* perovskite CaHfO3, (001) film at -2% biaxial strain, space group P21/m, pseudocubic axes a ≤ b: r2SCAN+rVV10 (remark: not checked against measurements) cell length a 3.897 Å, b 3.897 Å, c 4.032 Å, unit-cell volume per formula unit (V/Z) 61.20 Å³, average inter-octahedral bond angle at the shared anions 145.1 °, largest deviation of α, β or γ from 90° 1.9 °